Simulation summary

amorphous Ta2O5, one N2 molecule, at one cell's lowest site, centred 2.29 Å from the nearest atom of the undisturbed glass, closest contact N to O 2.47 Å / rev-vdW-DF2 on r2SCAN+rVV10 geometries (remark: not checked against measurements; a learned potential made the glass) / binding energy of the dissolved species in the host (free gas as zero, negative if bound): 0.83 eV
clean NiAl(110) surface, surface Al atom (bonded to 2 Ni and Al, and to 2 F and Cl of the adsorbate; 1.5 Å above the adsorbate-free surface's top heavy atom) beside reacted ClF3 (split into Cl (on Al and Ni) and 3 × F (on Al)), at a coverage of 1.08/nm² / PBEsol ΔSCF on r2SCAN+rVV10 geometries (remark: its lab check passed, but had no case like this; its calibration, in a metal, may not carry over; other products may be lower) / E_B(Al 2p3/2) (E_F = 0, calibrated to one experimental line): 73.54 eV
HfO2 [Pca21], interstitial Li, with the pure elements as reservoirs / r2SCAN with HSE06 band edges (remark: a lower state may be missing; not checked against measurements) / defect formation enthalpy with the Fermi energy at midgap: -0.25 eV / ground-state defect charge for E_F − E_V = E_g/2: 1 e
amorphous InGaZnO4 of low density (4.75 g/cm³), O atom (bonded to 2 Ga and 1 Zn at 1.81 to 2.07 Å), defect-free, quenched sample 4 / r2SCAN meta-GGA (remark: such values missed their lab check; a learned potential made the glass) / nuclear quadrupole coupling constant C_Q of ¹⁷O: 4.15 MHz / quadrupole asymmetry parameter η: 0.64
gas-phase reaction V(SiMe3)Cl3 → VCl3 + SiMe3 / a collision-limit estimate on r2SCAN-D4//PBE0-D3(BJ) (remark: not checked against measurements) / upper-limit estimate of log10(k_∞ / s⁻¹) at T = 200 °C: 0.3 / upper-limit estimate of log10(k_∞ / s⁻¹) at T = 300 °C: 3.5 / upper-limit estimate of log10(k_∞ / s⁻¹) at T = 400 °C: 5.8
HNEt2 adsorbed on Si(100)-(2×1), with one H on each dimer atom, intact molecule, surface coverage 0.85 nm^-2 / ωB97M-V//r2SCAN+rVV10 (remark: not checked against measurements) / adsorption energy, defined as E(adsorbate/surface) − E(surface) − E(free adsorbate): -0.43 eV
Al2O3/GaN(0001) stack, Ga atom (bonded to 1 H at 1.76 Å and 4 N at 1.99 to 2.03 Å; bonded to the added H; 1.6 Å into the GaN from the interface at the N face (000-1) of GaN) at interstitial H (charge -1; 2.2 Å into the GaN from the interface at the N face (000-1) of GaN) in a stack / PBEsol ΔSCF on HSE06 geometries (remark: atoms' shifts narrowly missed their lab check; one small model of the interface; the glass has partly ordered) / ΔE_B(Ga 2p) with respect to the mean E_B inside the GaN without the defect: -0.47 eV / ΔE_init(Ga 2p) relative to the mean binding energy inside defect-free GaN: -0.52 eV / core-hole relaxation part of the Ga 2p chemical shift with respect to the mean line inside the defect-free GaN: 0.05 eV
α-cristobalite SiO2(101) with 4.9 Cl per nm², etch step (*O)3SiCl + H2O(g) → (*O)3Si(OH) + HCl(g) (H2O replacing Cl), 1.63 nm² cell / r2SCAN+rVV10 / Si-O separation at the saddle point (bond formed in the reaction): 1.74 angstrom / Cl-H separation at the saddle point (bond formed in the reaction): 1.79 angstrom / O-H separation at the saddle point (bond broken in the reaction): 1.05 angstrom / Si-Cl separation at the saddle point (bond broken in the reaction): 2.54 angstrom / lower bound on the barrier's imaginary frequency along the reaction coordinate at the transition state: 257 cm⁻¹
first transition state for Si-N bond breaking in silicon nitride wet etching (cluster model Si(NH2)3-N(SiH3)2, aqueous, H2O attack assisted by H2SO4), 3 further explicit waters, etchant at 1 mol/L, its parts already together, associative path; at this point: Si-O forms / ωB97M-V/SMD//B3LYP-D4 / WBI of the Si–N bond to the leaving group: 0.83 / IAO charge on the central Si atom: 1.74 e / net atomic charge of the leaving N from IAO population analysis: -1.32 e / Si-O Wiberg bond order (forming bond): 0.15
gaseous Pb(OH)⁻, triplet, anion of: hydroxolead / ωB97X-D3(BJ) / Pb-O internuclear distance: 2.204 angstrom
OH-terminated amorphous MoO3 (4.1 groups/nm², a model for natively oxidized Mo) relative to OH-terminated amorphous SiO2 (4.1 groups/nm²), initial uptake of methoxo(methyl)bis(methylcyclopentadienyl)hafnium with no inhibitor, precursor supplied at 10 Pa / transition-state theory on r2SCAN+rVV10 (no better than guessing on published processes) (remark: this method missed its lab check on sticking probabilities; first steps on ideal surfaces, not a film's selectivity; one patch of a glass that a learned potential made; the reference surface relaxed to a lower form; the slab has a lower form; this approach missed its lab check on selectivity; uptake on oxidised Mo is rough) / log10 of the uptake rate on oxidised Mo over that on SiO2 at 150 °C: 0.0 / log10 of the uptake rate on oxidised Mo over that on SiO2 at 250 °C: 0.6 / log10 of the uptake rate on oxidised Mo over that on SiO2 at 350 °C: 0.7
unsupported (001) nanosheet comprising 6 cationic layers of orthorhombic Pca21-Hf0.5Zr0.5O2, polar axis c, Hf and Zr in alternate planes, with 1 × (3 O replaced by 2 N) on each face per 26 Å² cell, faces named by its polarization as cut / PBEsol on r2SCAN+rVV10 geometries (remark: not checked against measurements; the film left that phase as it relaxed, and what it became depends on the search; rough, as the bare film leaves this phase) / ΔE per 3 O → 2 N substitution (vs. bare film, NH3 in, H2O out, negative if favorable): 4.995 eV
wurtzite aluminium nitride [P63mc], substitutional arsenic impurity at the aluminum site (As_Al), charge +1, spin 1/2, about Cs symmetry, nucleus: Al with 4 N at 1.88 to 1.90 Å, 4.68 Å from the atom with the most spin, mean of 2 alike / PBEsol on HSE06 geometries (remark: this charge is never the stable one; rough, as it's sensitive to the k-mesh; the isotropic part lacks core polarization) / isotropic component of the aluminum-27 hyperfine interaction: 10.0 MHz / ²⁷Al anisotropic hyperfine constant b (A∥ = a + 2b): 0.33 MHz
Al2O3 (amorphous), reaction Al-O + H2O → Al-OH + H-O of one molecule with one Al-O bond, single site chosen for a low-energy TS and product: bond length 1.83 Å, Al under attack bound to 5 O, departing O bound to 3 Al with angles of 118° and 148° to that bond / rev-vdW-DF2 on r2SCAN+rVV10 geometries (remark: not checked against measurements; a learned potential made the glass; other bonds change too; the search is unsure in glasses with a metal; includes a lasting rearrangement of the glass) / E(pre-reaction complex) − E(empty glass) − E(free molecule): -0.91 eV
cyclo[CCHCHCHCHCH]* → cyclo[CCHCHCCHCH]* + H* on W(110) / rev-vdW-DF2 / carbon-hydrogen distance in the activated complex (bond being broken): 1.54 angstrom / modulus of the imaginary harmonic frequency of the transition structure on a rigid slab: 1216 cm⁻¹ / transition-state net Bader charge of the adsorbate: -1.59 e / ΔE_ZPE‡ for the forward reaction: -0.18 eV
gaseous ScCp2, name: bis(cyclopentadienyl)scandium / ωB97M-V//ωB97X-D3(BJ) / Sc 3d character of the orbital vacated on vertical ionization: 65 % / C 2p character of the orbital vacated on vertical ionization: 15 % / hole-orbital weight outside the occupied free-atom shells (vertical ionization): 19 % / r.m.s. radius of the orbital that loses an electron on vertical ionisation: 1.5 angstrom
reaction Al(N(CH3)2)2(Cp)* → Al(N(CH3)2)(Cp)* + N(CH3)2* on Al-terminated θ-CuAl2(001) / r2SCAN+rVV10//rev-vdW-DF2 (remark: this method puts whole depositions too far uphill) / reaction energy with each species adsorbed separately: -0.04 eV
SiCl2 + F⁺ + 2e⁻ channel in the electron ionization of gas-phase SiFCl2 / ωB97M-V//ωB97X-D3(BJ) (remark: not checked against measurements) / thermochemical onset at 0 K: 21.90 eV
Pb substituting for S in free-standing monolayer 2H-WS2 / r2SCAN+rVV10 (remark: not checked against measurements) / formation energy when neutral (from fcc Pb and α-S): 3.24 eV
the reaction BH2OC(CF3)(CHC(CF3)(O))* → hfac* + BH2* on Rh(211), hfac: hexafluoroacetylacetonate / r2SCAN+rVV10//rev-vdW-DF2 (remark: not checked against measurements; the slab's lower magnetic state isn't used) / reaction energy with each species adsorbed separately: 0.07 eV
La3B2N4 [Immm], crystal structure from r²SCAN, cell edges a, b, c in order of increasing length / r2SCAN + spin-orbit coupling + Boltzmann transport with a constant mean free path (remark: the same calculation in r2SCAN missed its lab check; a component's sign depends on the scattering that is assumed; so anisotropic that a polycrystal's value can lie far from the mean) / ordinary Hall coefficient for B ∥ a and ω_cτ ≪ 1 at 295 K (R_H < 0 for electrons): -22.4 ×10⁻¹⁰ m³/C / ordinary low-field Hall coefficient R_H for B ∥ b at 295 K (negative for electrons): 7.59 ×10⁻¹⁰ m³/C / R_H (ordinary, B → 0, B ∥ c, T = 295 K, negative if electron-like): 3.99 ×10⁻¹⁰ m³/C / low-field ordinary Hall constant at 295 K, averaged over field directions (positive if hole-like): -3.60 ×10⁻¹⁰ m³/C
polar Pca2₁ HfO2 with cation-site fractions of 12.5% La and 12.5% Nb, zero external stress, one Hf24La4Nb4O64 SQS supercell, one domain, index 1 for the long axis and 3 for the polar axis, pointing along P relative to fluorite / r2SCAN+rVV10 / clamped-ion piezoelectric constant e33: 0.62 C/m² / e33, ionic part: -3.67 C/m² / elastic stiffness coefficient C33, clamped-ion contribution: 425 GPa
SnF2 + Cl⁺ + 2e⁻ channel in the electron ionization of gas-phase SnF2Cl / CCSD(T)//ωB97X-D3(BJ) (remark: not checked against measurements) / thermochemical onset at 0 K: 14.39 eV
Dy-doped m-ZrO2 (P21/c), 12.5 cat% Dy, with 3.12% compensating O vacancies, relaxed lattice parameters and positions (zero stress), one Zr28Dy4O62 SQS, no configurational averaging / r2SCAN+rVV10 (remark: not checked against measurements; a more distorted form of the stress-free polar phase is lower) / energy relative to the polar orthorhombic Pca2_1 phase: -27.8 meV per formula unit
4H-carborundum, substitutional fluorine impurity at the carbon site (F_C), C k-site, spin moment 1 μB at q = 0, 0 μB at q = -1, not the ground-state structure at q = -1 but a metastable one / DD-r2SCAN (remark: such values missed their lab check) / energy released on relaxing charge state 0 from the equilibrium geometry of charge state -1 to its own: 0.56 eV / electron–phonon coupling strength (Huang–Rhys factor) in charge state 0, from the geometry of charge state -1: 11 / ħω_eff, charge state q = 0, along the 0/-1 configuration coordinate: 47 meV / energy released on relaxing charge state -1 from the equilibrium geometry of charge state 0 to its own: 0.39 eV / electron–phonon coupling strength (Huang–Rhys factor) in charge state -1, from the geometry of charge state 0: 6.8 / ħω_eff, charge state q = -1, along the 0/-1 configuration coordinate: 50 meV
adsorbate-free Mo (110) facet, C atom (bonded to 3 H and N; one of 3 alike) of intact adsorbed NMe3, at a coverage of 0.89/nm² / RPBE ΔSCF on r2SCAN+rVV10 geometries (remark: not checked against measurements) / core-level C 1s binding-energy shift (relative to C bonded to 3 H and N in gaseous NMe3, after adding the adsorbate-free surface's work function): -1.01 eV
silicon dangling bond with two silicon back bonds and one oxygen back bond near the interface of lanthanum-doped HfO2 on SiO2/Si(001), 0.4 Å into the Si from interface 4, the lower (001) face of Si against SiO2, total charge 0, reaction: Si• + H2 → Si-H + H / LC-ωPBE (remark: one path at one site in one model; the released atom ends up bonded, not free; the same calculation in HSE06 missed its lab check) / initial-state energy, E_IS, with the lone neutral dangling bond and H2 in the gas phase as the energy zero: 0.02 eV / apparent activation energy relative to the separated neutral dangling bond and gas-phase H2: 1.05 eV / final-state energy on the reaction path, measured from the unreacted neutral dangling bond and isolated H2: -0.70 eV / reaction energy from isolated reactants to isolated products: 0.77 eV
amorphous InGaZnO_x (In/Ga/Zn molar ratio 3/2/1), Ga atom (bonded to 5 O; 2.80 Å from the defect) at interstitial H (charge -1; as a hydroxyl; nearest metals Zn at 2.3 Å, Ga at 2.5 Å, In at 2.7 Å, In at 2.7 Å and In at 2.7 Å) / HSE06 on r2SCAN geometries (remark: such values missed their lab check; a learned potential made the glass; it may ionize in a larger cell; metals trap two of the electrons, and in HSE06 such forms are almost never as stable as charge +1; includes a lasting rearrangement of the glass) / quadrupole interaction constant C_Q of the ⁷¹Ga nucleus: 16.7 MHz
gas-phase dissociation Ru(NMe2)2 → Ru(NMe2) + NMe2 / PBE0-D3(BJ)//ωB97X-D3(BJ) (remark: not checked against measurements) / BDE(0 K): 2.81 eV
gaseous HfO(OH)2, name: dihydroxooxohafnium / ωB97M-V//ωB97X-D3(BJ) / O 2p character of the orbital vacated on vertical ionization: 84 % / Hf 5d character of the orbital vacated on vertical ionization: 12 % / r.m.s. radius of the orbital that loses an electron on vertical ionisation: 1.1 angstrom
perovskite-phase CaTiO3, (111) film clamped to the lattice of SrRuO3, space group Pc / HSE06 on r2SCAN+rVV10 geometries (remark: not checked against measurements) / computed band-gap energy: 4.13 eV
dissociative attachment of an electron to an isolated Ir(O2CH) molecule yielding O2CH⁻ and atomic Ir / ωB97M-V//ωB97X-D3(BJ) (remark: not checked against measurements; a ground state's spin is unsure) / thermochemical onset at 0 K: -0.18 eV